Computed values

Compound  System  Theory  Remark  Initial-state In 1s binding-energy shift (relative to its element's mean in the defect-free film) [eV]  Initial-state In 1s binding-energy shift (relative to the same atom without the defect) [eV]
low-density amorphous InGaZnO₄ (5.53 g/cm³)  In atom (with a share of the trapped electrons; neighbours O at 2.04, 2.10, 2.29 and 2.37 Å; nearest metal Ga at 2.59 Å; 1.54 Å from the defect) at an O vacancy (charge 0; the missing O was bonded to 3 In and 1 Ga; nearest metals In at 1.5 Å, Ga at 1.8 Å, In at 2.6 Å, In at 2.7 Å and Ga at 3.2 Å)  r²SCAN  not checked against measurements; a learned potential made the glass; includes a lasting rearrangement of the glass; with the core hole its sign may differ  0.46  0.55